formula  symmetry  case  functional  remark  result
titanium tungsten molybdenum silicide (Ti<sub>2</sub>WMoSi<sub>4</sub>)  Pmm2  (001) plane strained biaxially by -3%  MACE-MPA-0 (machine-learned potential)  doubtful: it relaxed to a cell whose proportions differ from the given one's by over 8%  strain energy per atom 13.33 meV per atom; avg. in-plane stress (+ = tension) -0.667 GPa
Pt10AuAlP2  Pmmm  +2.25% biaxial strain in the (001) plane, other dimensions held  MACE-MPA-0 (machine-learned potential)  -  strain energy per atom 20.64 meV per atom; avg. in-plane stress (+ = tension) 8.871 GPa
HfSeS  P-3m1  +1.5% biaxial strain in the (0001) plane  LDA  -  strain energy per atom 3.867 meV per atom; avg. in-plane stress (+ = tension) 2.026 GPa
NbWMo5  Fmm2  -0.8% uniaxial strain along [001]  PET-OMAD-S (machine-learned potential)  -  strain energy per atom 0.650 meV per atom; σ (uniaxial, tension positive) -1.719 GPa
MoWS<sub>3</sub>Se  Cm  (100) plane strained biaxially by +1.5%  PET-OMat-S+D3(BJ) (machine-learned potential)  -  strain energy per atom 6.487 meV per atom; avg. in-plane stress (+ = tension) 3.670 GPa
I-AuBr  -  (110) plane strained biaxially by +1%  LDA  doubtful: it relaxed to a cell whose proportions differ from the given one's by over 8%  strain energy per atom 0.413 meV per atom; avg. in-plane stress (+ = tension) 0.270 GPa
S  Pm-3m  ε_[111] = +1.5%, uniaxial  AM05  doubtful: the k-mesh, or the interpolation on it, may be too coarse  strain energy per atom -0.619 meV per atom; σ (uniaxial, tension positive) -0.067 GPa
vanadium niobium oxide (VNbO<sub>4</sub>)  Cmmm  (100) plane strained biaxially by -1%  MACE-MPA-0 (machine-learned potential)  -  strain energy per atom 2.928 meV per atom; avg. in-plane stress (+ = tension) -4.109 GPa
Ti3Nb2C2N3  R3m  +2.25% biaxial strain in the (0001) plane, other dimensions held  MACE-MPA-0 (machine-learned potential)  -  strain energy per atom 20.84 meV per atom; avg. in-plane stress (+ = tension) 13.49 GPa
trigonal Te  P3<sub>2</sub>21  (0001) plane strained biaxially by -1.6%  PET-MAD-S 1.6+D3(BJ) (machine-learned potential)  -  strain energy per atom 1.045 meV per atom; avg. in-plane stress (+ = tension) -0.296 GPa
Ti<sub>4</sub>S<sub>4</sub>Te<sub>3</sub>Se  -  two-dimensional crystal, isotropic in-plane strain of +1.2%  PET-OMAD-S (machine-learned potential)  -  strain energy per atom 2.273 meV per atom; average in-plane stress σ<sub>2D</sub> (+ tensile, − compressive) 0.878 N/m
wurtzite MgO  -  uniaxial ε_[11-20] = +1.6%, ε<sub>⊥</sub> = 0  MACE-MPA-0 (machine-learned potential)  -  strain energy per atom 1.909 meV per atom; σ (uniaxial, tension positive) 3.094 GPa
vanadium tungsten niobium sulfide (VW<sub>2</sub>NbS<sub>8</sub>)  Pmm2  (010) plane strained biaxially by +0.75%  PBE+D3(BJ)  -  strain energy per atom 1.465 meV per atom; avg. in-plane stress (+ = tension) 1.882 GPa
LaSnAlTiO6  F-43m  +1% uniaxial strain along [111]  MACE-MPA-0+D3(BJ) (machine-learned potential)  -  strain energy per atom 1.005 meV per atom; σ (uniaxial, tension positive) 2.888 GPa
MgB2TiO6  R-3  +0.8% biaxial strain in the (11-20) plane  PBE  -  strain energy per atom 0.873 meV per atom; avg. in-plane stress (+ = tension) 2.242 GPa
hafnium zirconium selenide (HfZrSe<sub>4</sub>)  C2/m  under +6.75% shear between [010] and [001]  PET-OMat-S+D3(BJ) (machine-learned potential)  -  strain energy per atom 15.71 meV per atom; shearing stress (τ) 3.081 GPa
sodium copper selenide (NaCuSe)  P4/nmm  ε_[110] = +1.2%, uniaxial  PBEsol  -  strain energy per atom 0.320 meV per atom
scandium copper indium oxide (ScCu<sub>2</sub>InO<sub>4</sub>)  C2/m  ε_[001] = +3%, uniaxial  SevenNet-l3i5 (machine-learned potential)  -  strain energy per atom 4.232 meV per atom; σ (uniaxial, tension positive) 3.330 GPa
aluminum gallium oxide (Al<sub>3</sub>GaO<sub>6</sub>)  Cm  (010) plane strained biaxially by +1.5%  r²SCAN  -  strain energy per atom 5.841 meV per atom; avg. in-plane stress (+ = tension) 6.338 GPa
CuAu-ordered InAgSe<sub>2</sub>  -  (110) plane strained biaxially by -1.5%  LDA  -  strain energy per atom 1.525 meV per atom; avg. in-plane stress (+ = tension) -0.638 GPa
cadmium phosphide (CdP<sub>4</sub>)  P2<sub>1</sub>/c  uniaxial ε_[001] = +2.25%, ε<sub>⊥</sub> = 0  PBEsol  -  strain energy per atom 3.626 meV per atom; σ (uniaxial, tension positive) 2.630 GPa
Zn<sub>3</sub>CdS<sub>2</sub>Te<sub>2</sub>  Cmm2  (010) plane strained biaxially by +2%  PBE+D3  -  strain energy per atom 5.710 meV per atom; avg. in-plane stress (+ = tension) 1.788 GPa
ZrHfSe<sub>2</sub>Te<sub>2</sub>  -  two-dimensional crystal, uniaxial ε = +6% along the shortest lattice translation  PBE  -  strain energy per atom 21.52 meV per atom; uniaxial membrane stress (negative in compression) 2.644 N/m
MgNiFe4O8  #160  strained +1.12% in shear between [11-20] and [0001]  PET-OMat-S (machine-learned potential)  -  strain energy per atom 0.228 meV per atom; shearing stress (τ) 0.591 GPa